First-principles data

crystal & space group & case & method & remark & result \\
\hline
(100)-oriented Cu$_2$Ru$_3$O$_8$ surface & C2/m & top layer Cu, then 3 O & r2SCAN & - & vacuum work function 5.49 eV \\
B$_{0.067}$Ga$_{0.933}$P & P6$_3$mc & chemically disordered alloy & HSE06 & - & calculated energy gap 2.12 eV \\
Ti3AlN & Cmcm & (001) surface, ending in Ti over N and, on the other side, ending in TiAl over Ti & r2SCAN & - & γ$_{avg}$ 2.12 J/m^2; mean tensile surface stress τ (in-plane average) 2.8 N/m \\
(110)-oriented La$_2$Cu$_2$In surface & P4/mbm & top layer half a layer of In, then La & r2SCAN & - & half the trace of the surface stress tensor (tensile positive) 0.3 N/m \\
Si$_5$O(PO$_4$)$_6$ & R$\bar{3}$ & lithium at an interstitial site, in the growth environment that most promotes this defect & r2SCAN with HSE06 band edges & further charges may be stable & formation energy with the Fermi level at midgap 1.17 eV \\
(100)-oriented CaPd$_3$O$_4$ surface & Pm$\bar{3}$n & top layer half a layer of CaPd$_2$, then PdO$_4$ & r2SCAN & - & vacuum work function 3.68 eV \\
Hf$_{0.5}$Ta$_{0.5}$Al$_3$ & I4/mmm & chemically disordered alloy & r2SCAN & - & volume 16.3 Å³ per atom \\
orthorhombic LaGaO$_3$ & - & nitrogen on the oxygen site, 8d: 0.23, 0.54, 0.73 & r2SCAN with HSE06 band edges & - & number of unpaired electrons in the +3 charge state 0.00; number of unpaired electrons in the +1 charge state 0.00; number of unpaired electrons in the 0 charge state 1; number of unpaired electrons in the -1 charge state 0.00 \\